Computed values

YIr2Al3 [P6/mmm, #191] by LAK -> average DOS within approximately ±0.2 eV of the Fermi level 0.527 states/eV per atom
ScAlN2 [P-4m2], -1% biaxial strain in the (110) plane by AM05 -> volume 12 A^3/atom
Li2CaPbBr6 [R3] by GGA-PBEsol -> static dielectric constant 11
CaHfN2 [I-42d, #122] by r²SCAN -> lowest zone-centre optic mode frequency (negative when imaginary) 170.5 1/cm, relative permittivity εr (electronic contribution, averaged over directions) 5.341, direction-averaged n(0) 2.311
ordered Hf0.5Zr0.5Mo [Fm-3m, #225] by SevenNet-0 (machine-learned potential) (remark: without LO-TO splitting) -> top zone-centre optical mode 136 1/cm
ordered Cs1.5K0.5PtH2 [P-4m2, #115] by GGA-PBEsol -> relative permittivity εr (electronic contribution, averaged over directions) 3.666, direction-averaged n(0) 1.915, lowest zone-centre optic mode frequency (negative when imaginary) 10.43 1/cm
ZrTiTa2Mo6 [Amm2] by DFT-LDA -> average DOS within approximately ±0.4 eV of the Fermi level 0.870 states/eV per atom
InZnRhO4 [Imma, #74] by HSEsol -> bulk modulus 188 GPa
ordered WNbGe1.5Si2.5 [P4mm, #99] by r²SCAN+rVV10 -> average DOS within approximately ±0.4 eV of the Fermi level 0.245 states/eV per atom
baddeleyite-type NbNO, +0.5% biaxial strain in the (010) plane by r²SCAN+D3(BJ) -> static dielectric constant 29
In2AlGaP2Sb2 [Cm] by HSE -> theoretical band gap Eg 1.0 eV
ordered Mg0.25Cd0.75Te [P3m1, #156] by TM -> volume 34 A^3/atom
rock salt tin(II) selenide, +2.4% uniaxial strain along [110] by BEEF-vdW -> energy difference ΔE with respect to the unstrained lattice 2.746 meV/atom, uniaxial stress (tension positive) 1.272 GPa
silicon ditelluride (SiTe2) [Ibam, #72] by r²SCAN+D3(BJ) (remark: without LO-TO splitting) -> top zone-centre optical mode 413 1/cm
ScPd2Si2 [I4/mmm, #139] by SevenNet-l3i5 (machine-learned potential) -> C44 33.21 GPa, isotropic Poisson ratio (VRH) 0.402, isotropic aggregate VP 5.257 km/s, transverse elastic wave velocity in the polycrystal 2.133 km/s, Debye temperature derived from elastic moduli 282.9 K
cubic perovskite BaMoO3, -3% uniaxial strain along [111] by r²SCAN -> lowest zone-centre optic mode frequency (negative when imaginary) 139.9 1/cm